- ZnAs2 (P21/c), electrons in the conduction band: r2SCAN+SOC (remark: The undoped crystal's own electrons and holes change the coefficient by 10 μV/K or more up to 10¹⁸ per cm³ at 600 K and up to 10¹⁹ at 900 K, and the second set's often at heavier doping and lower temperature too. Those values hang on the gap, and on giving electrons and holes the same relaxation time. r2SCAN usually makes a gap too narrow. HSE06 gives these bands a gap of 0.91 eV) S at carrier concentration 1e+18 cm⁻³ and T = 600 K -386 μV K⁻¹, S at carrier concentration 1e+19 cm⁻³ and T = 600 K -230 μV K⁻¹, S at carrier concentration 1e+20 cm⁻³ and T = 600 K -144 μV K⁻¹, S at carrier concentration 1e+21 cm⁻³ and T = 600 K -64 μV K⁻¹
- Mg3TeO6 (R-3), at T = 300 K: r²SCAN lattice thermal conductivity 8.4 W/m·K, lattice thermal conductivity κl in the absence of isotopic disorder 8.5 W/m·K, κL at 100 nm grain size 5.6 W/m·K, thermal diffusivity α (lattice only) 3.1 mm²/s, CV 2.73 MJ/(m³ K), mode-heat-capacity-weighted average anharmonic linewidth as a percentage of frequency 1.6